Computed values

Stillinger-Weber (force field) run on ordered ZnSe0.75S0.25 (Cm) finished: enthalpy of mixing ΔH_mix from the P63mc end members ZnSe and ZnS = 6.880 meV atom⁻¹